| Formula | Symmetry | Functional | Remark | Result | experiment |
|---|---|---|---|---|---|
| monoclinic CdHgMg2Te6Zn2 | P2, No. 3 | MVS | - | electron effective mass m* 0.17 m_0 | - |
| CaCoRuGe2 | I-4m2 | hybrid DFT (HSE06) | - | wavenumber of the lowest-lying optical phonon at the Brillouin zone centre (negative if imaginary) 149.7 1/cm | - |
| O2Ti-II | - | HSE06+BSE | - | Eb^exc of the direct-exciton ground state 0.439 eV; lowest bright exciton energy 3.784 eV; refractive index at λ = 589 nm from the Bethe–Salpeter equation 2.653 | O2Ti (phase not stated): refractive index = 2.7; O2Ti (rutile, P42/mnm): exciton binding energy = 4 meV (1.6 K, approximate, 1s exciton peak below main edge, wavelength-modulated optical absorption) |
| CrN2 | P63/mmc | SOGGA11 | - | ΔEf -0.19 eV atom⁻¹ | - |
| orthorhombic B5P4Sb | Imm2, No. 44 | GFN1-xTB (tight binding) | without LO-TO splitting | highest optical phonon frequency at Γ 771 1/cm | - |
| TiMo5Ge2 | P-4m2 | TM | - | ΔEf -0.37 eV atom⁻¹ | - |
| tetragonal AgOScSe | P4/nmm, No. 129 | rMS-RPBEl | - | calculated smallest direct gap 1.358 eV | - |
| monoclinic CuTa2 | P21/m, No. 11 | DFT (r2SCAN) | - | mass density 14.77 g cm⁻³; mean nearest-neighbour distance 2.665 angstrom; a-axis lattice constant 2.779 angstrom; b 4.566 angstrom; c lattice constant 7.560 angstrom; cell angle beta (conventional cell) 94.37 degrees | - |
| tetragonal FInO3Sr2 | P4/nmm, No. 129 | optB86b-vdW | - | electron effective mass m* 0.35 m_0 | - |
| trigonal Mo2SSe2Te | P3m1, No. 156 | LDA (VWN) | - | calculated band gap Eg 0.00 eV | - |
| monoclinic Pb6SSe5 | C2/m, No. 12 | SCAN+rVV10 | - | cell volume per atom 28.4 Å³ per atom | - |
| monoclinic Be2HgS4Zn | Cm, No. 8 | SevenNet-l3i5 (machine-learned potential) | - | ΔEf -0.66 eV atom⁻¹ | - |